Mg-doped wurtzite AlN with 12.5% cation substitution and compensating N vacancies on 4.17% of N sites, stress-free, one quasi-random Al42Mg6N46 cell, single domain by r²SCAN+rVV10 (remark: this method missed its lab check) => piezoelectric constant d33 7.9 pm/V, piezoelectric constant d31 -3.1 pm/V, piezoelectric constant d15 -3.4 pm/V, piezoelectric constant d33,f of a clamped film (along c) 5.78 pm/V
electron-attachment-induced cleavage of vapor-phase PbOF2 into neutral PbOF and the atomic fluorine anion by B2GP-PLYP-D3(BJ)//ωB97X-D3(BJ) (remark: not checked against measurements) => thermochemical threshold energy at 0 K -1.17 eV
bare C54-TiSi2(001), reaction HfCpCl3 → HfCl3* + C5H5* (HfCpCl3 = trichloro(cyclopentadienyl)hafnium), 1.57 nm² cell, gas at 10 Pa by transition-state theory on r²SCAN+rVV10 (remark: this method missed its lab check on sticking probabilities; a higher saddle may lie on the way; includes a rearrangement of the surface; other bonds change too; the product can fall back, so it assumes a further step that takes 1 s; the slab has a lower form; with estimated vibrations) => log10 of the net rate per site in s⁻¹, ignoring competing reactions (150 °C) 0.7, log10 of the net rate per site in s⁻¹, ignoring competing reactions (250 °C) 0.7, log10 of the net rate per site in s⁻¹, ignoring competing reactions (350 °C) 0.6, log10 of the net rate per site in s⁻¹, ignoring competing reactions (450 °C) 0.6
C_i in an Mo(110)/a-Al2O3/Mo(110) stack, 1.3 Å from the electrode's outer plane at interface 1, 8.9×10¹³ per cm² by LAK (remark: one site in one model; includes a wider rearrangement of the stack; not checked against measurements) => formation energy at the electrode's Fermi level (against graphite) 0.49 eV